Simulation summary

[DD-RSH-CAM] ZnInGaO4 (indium gallium zinc oxide) (space group R3m), Cd_In center: r_min(Cd–O), charge state q = +1 = 2.21 Å, Cd displacement from the ideal lattice site, charge state +1 = 0.08 Å, r_min(Cd–O), charge state q = 0 = 2.22 Å, Cd displacement from the ideal lattice site, charge state 0 = 0.13 Å, r_min(Cd–O), charge state q = -1 = 2.29 Å, Cd displacement from the ideal lattice site, charge state -1 = 0.03 Å
[rev-vdW-DF2] AlI3_ads on molybdenum (111): shortest Al–Mo bond length between adsorbate and surface = 2.66 Å, shortest I–Mo bond length between adsorbate and surface = 2.73 Å, longest intra-adsorbate Al-I bond length = 2.91 Å
[r²SCAN+rVV10 on r²SCAN geometries] Si(110), with one H on each top Si atom, then modified (added H: 4.8 per nm²), recoil ejection of SiH3 from the surface, center-of-mass impulse on SiH3 along the outward normal, with its Si atom 0.97 Å below the highest atom and 1 Si-Si bond to the substrate, cell area 1.25 nm², T = 0 K (remark: the same calculation in r2SCAN missed its lab check on differences between elements' cohesive energies): single-point removal energy of neutral SiH3 with no geometry optimization = 3.05 eV
[transition-state theory on optB88-vdW//r²SCAN+rVV10] clean TiN (100) facet, reaction Ru(tmm)(CO)3 → Ru(tmm)(CO)2* + CO* (Ru(tmm)(CO)3 = tricarbonyl(trimethylenemethane)ruthenium) at a full inhibitor layer of benzotriazole (bound by benzotriazole → C6H4N3* + ½ H2; 5.0 per nm²), less one molecule per cell,, in-plane cell area 1.78 nm², pressure of the gas 10 Pa (remark: not checked against measurements; a higher saddle may lie on the way; from a constrained structure, not a true saddle; with estimated vibrations): k_B T² d ln k/dT for the reaction from the adsorbed state at 250 °C = 3.08 eV, base-10 logarithm of the unimolecular rate constant from the adsorbed state in s⁻¹ at 250 °C = -18.4, log10 of the reverse rate constant in s⁻¹ at 250 °C = 0.3, log₁₀ of the forward reaction rate per surface site (s⁻¹) at 250 °C, back reaction ignored = -27.4
[r²SCAN] wurtzite AlN (space group P63mc), B on Al's site next to a vacancy of N, charge -1, atom: Al with 3 N at 1.92 to 2.06 Å and 1 B at 2.30 Å, 1.7 Å from the defect: ground-state Bader charge of Al = 2.18 e, Bader charge difference Δq of Al (defective minus pristine crystal) = -0.22 e
[rev-vdW-DF2] reaction Cu(Cp)* + O* → Cu* + cyclo[CH(O)CHCHCHCH]* on Cu(111) (remark: this method missed its lab check; the saddle is only one stage's, and another may be higher; DFT didn't follow the whole path): activation barrier from reactants adsorbed at infinite separation = 0.98 eV
[ωB97M-V//ωB97X-D3(BJ)] gaseous BCl2(NH2), name: aminodichloroborane (remark: not checked against measurements; the ion is at best metastable; a dipole-bound anion wouldn't show in this basis): adiabatic electron affinity = -0.73 eV
[RPBE//rev-vdW-DF2] the reaction Si3H8* → SiH3SiH2* + SiH3* on Ru/Si-terminated CsCl-type RuSi(110) (remark: not checked against measurements; an adsorbate has partly split; a bond is so stretched that an adsorbate may be little more than its pieces): ΔE_rxn (species adsorbed separately) = -0.09 eV
[HSE] an O vacancy near the interface of Al2O3 on As-terminated In0.5Ga0.5As(001), 2.8 Å into the amorphous Al2O3 from interface 1, the upper As-terminated (001) face of In0.5Ga0.5As against Al2O3, at a site bonded to 3 Al (remark: one site in one model; shallow levels aren't counted): thermodynamically stable charge state for all Fermi levels in the In0.5Ga0.5As gap = 0.00 e
[PBE0-D3(BJ)//ωB97X-D3(BJ)] gas-phase ion-pair formation e⁻ + HfCl2(OtBu) → HfCl(OtBu)⁺ + Cl⁻ + e⁻ (remark: not checked against measurements): thermochemical threshold at 0 K = 8.18 eV
[ωB97M-V/SMD//B3LYP-D4 with 12 explicit outer waters] aqueous complexation of [Sn(H2O)5]²⁺ by C2H3N3 yielding [Sn(C2H3N3)(H2O)3]²⁺ + 2 H2O, ligand, in any protonation state: 1,2,4-triazole (remark: this method missed its lab check; the method's mean absolute error on like measurements is 1.8 log units): log K for binding at 25 °C = 1.1, standard-state reaction Gibbs free energy (25 °C) = -6.6 kJ/mol
[B2GP-PLYP-D3(BJ)//ωB97X-D3(BJ)] gas-phase dissociative ionization e⁻ + pyrrole → C4H4N (SMILES C1=C[N]C=C1) + H⁺ + 2 e⁻ (remark: this method's mean absolute error is over its lab check's limit): thermochemical threshold at 0 K = 17.61 eV
[r²SCAN+rVV10] amorphous-phase HfO2, θ(F) = 6.7 nm⁻², top Hf atom (originally bonded to 5 F and 1 O) carrying 1 Me2amd (the surface has 1 F fewer; Me2amd = N,N'-dimethylacetamidinate), surface unit cell of 1.19 nm² (remark: one patch of a glass that a learned potential made; the surface is metastable, as it has a lower form): net Bader charge on the Hf atom = 2.77 e, total Bader charge of the ligands = -0.54 e, Δz of the Hf atom (positive outward) = 0.20 Å, shortest bond length between the Hf atom and the surface = 2.01 Å, number of unbroken bonds between the Hf atom and the surface = 4
[r²SCAN+rVV10] amorphous SiO2 with 4.1 OH per nm², MoOCl4 adsorbed on a full inhibitor layer of butylphosphonic acid (bound by BuPO3H2 + OH* → PC4H10O3* + H2O; 3.4 per nm²), 1.45 nm² cell (remark: one patch of a glass that a learned potential made; the slab has a lower form): shortest Mo–O distance between the molecule and an inhibitor (Mo in the molecule, O in the inhibitor) = 2.58 Å, height of the precursor Mo atom above the topmost heavy atom of the undisturbed layer = -2.4 Å, net charge of the adsorbed molecule by Bader charge analysis = -0.02 e
[PBE0-D3(BJ)//ωB97X-D3(BJ)] gaseous Ru(CO)4(PMe3), name: tetracarbonyl(trimethylphosphine)ruthenium (remark: not checked against measurements; the ion is at best metastable; a dipole-bound anion wouldn't show in this basis): adiabatic electron affinity = 0.07 eV
[LAK on r²SCAN geometries] non-crystalline Ga-Zn oxide of metal composition Ga:Zn = 5:1, O atom (neighbours Ga at 1.81 Å (which has 3 O), Ga at 2.01 Å (5 O), Ga at 2.11 Å (5 O); 3.0 Å from the defect) at an O vacancy holding one H (charge 0; as H on metal; the missing O was bonded to 3 Ga; nearest metals Ga at 1.3 Å, Ga at 1.7 Å, Ga at 2.8 Å, Ga at 3.3 Å and Ga at 3.5 Å) (remark: a learned potential made the glass; this form is never the stable one in HSE06): integrated s spin density within the atom's PAW sphere = 0.004 electrons, p-orbital spin population in the atom's PAW sphere = 0.056 electrons
[transition-state theory on HSE06-D3(BJ)//r²SCAN+rVV10] non-crystalline Si3N4 with 4.3 surface NH2 and 4.3 surface NH per square nanometer, reaction N-H* + Hf(OiPr)4 → N-Hf(OiPr)3* + iPrOH (Hf(OiPr)4 = tetraisopropoxohafnium) at a full inhibitor layer of acetic acid (bound by AcOH + NH2* → C2H3O2* + NH3; 4.3 per nm²), less one molecule per cell,, in-plane cell area 1.16 nm², pressure of the gas 10 Pa (remark: not checked against measurements; crowded by its periodic images; its edge-sharing tetrahedra may be unusually reactive; one patch of a glass that a learned potential made; the slab has a lower form; with estimated vibrations): log10 of the net turnover frequency in s⁻¹ at 150 °C, neglecting competing reactions = -5.5, log10 of the net turnover frequency in s⁻¹ at 250 °C, neglecting competing reactions = -5.7, log10 of the net turnover frequency in s⁻¹ at 350 °C, neglecting competing reactions = -5.8
[r²SCAN+rVV10] freestanding Hf0.5Zr0.5O2 membrane with (110) faces and 8 cation layers, derived from the tetragonal P42/nmc polymorph, indices based on a 3.6 × 3.6 × 5.2 Å unit cell, alternating Hf/Zr layers, 2 substitution(s) of 2 F for one O per 26 Å² on each side (remark: not checked against measurements; it may have no barrier to the lower form; only metastable): average nearest-neighbour bond length in cation plane 7 starting from the higher-vacuum-level face = 2.136 Å, average nearest-neighbour bond length in cation plane 8 starting from the higher-vacuum-level face = 2.094 Å
[r²SCAN] non-crystalline In-Zn oxide of metal composition In:Zn = 1:2, In atom (neighbours O at 2.07, 2.08, 2.13 and 2.23 Å; nearest metal In at 2.86 Å; 4.76 Å from the defect) at an O vacancy (charge +1; the missing O was bonded to 2 In and 2 Zn; nearest metals Zn at 2.1 Å, Zn at 2.2 Å, In at 2.3 Å, In at 2.6 Å and Zn at 3.3 Å) (remark: not checked against measurements; a learned potential made the glass; it may ionize in a larger cell; this method's Ga and In couplings were 30 to 70% too small in two measured radicals; the isotropic part lacks core polarization; this form is never the stable one in HSE06): A_iso(¹¹⁵In) = 1673 MHz, weakest principal hyperfine coupling to the indium-115 nucleus = 1617 MHz, intermediate-magnitude principal value of the ¹¹⁵In hyperfine tensor = 1621 MHz, ¹¹⁵In A-tensor principal value (largest by absolute value) = 1780 MHz
[ωB97M-V//ωB97X-D3(BJ)] gaseous WCl4⁻, anion of: tungsten tetrachloride: lowest-energy spin multiplicity = 4
[r²SCAN+rVV10] anatase TiO2:Sc,V (1 Sc and 1 V at Ti sites, 16-formula-unit cell), energetically preferred among sampled configurations, mechanically free, P1 structure, axes a ≤ b of the anatase parent cell (remark: not checked against measurements): lattice parameter a = 3.782 Å, b lattice parameter = 3.796 Å, length of lattice vector c = 9.522 Å, volume per formula unit = 34.18 Å^3, largest cell-angle deviation Δθ_max from 90° = 0.4 deg
[optB88-vdW//rev-vdW-DF2] the reaction N2H4* → 2 NH2* on Ru(0001) precovered with 1.3 (EtCp) per nm², 1.59 nm² cell (remark: the same calculation in rev-vdW-DF2 missed its lab check on clean surfaces' barriers; any barrier to entering the layer is left out): apparent activation energy relative to the gas-phase reactant = -1.15 eV
[vdW-DF2] SiMe3F adsorbed on bare Co(0001), coverage 1.19 per nm², reacted: split into SiC2H6F (on Co) and CH3 (on Co), 1 Si-C bond opened (remark: the same calculation in r2SCAN+rVV10 missed its lab check; other products may be lower): E_ads for reactive adsorption from the gas phase (negative if exothermic) = 0.24 eV
[HSE] Hf3AlN (space group Cmcm), r2SCAN structure, axes a < c < b: (ρ₀λ)_a, constant mean free path = 8.19 ×10⁻¹⁶ Ω m², (ρ₀λ)_b, constant mean free path = 61.2 ×10⁻¹⁶ Ω m², resistivity–mean free path product for transport along c, constant-λ approximation = 19.0 ×10⁻¹⁶ Ω m², resistivity-mean free path product ρλ in the constant-λ approximation (from the orientationally averaged conductivity) = 15.7 ×10⁻¹⁶ Ω m²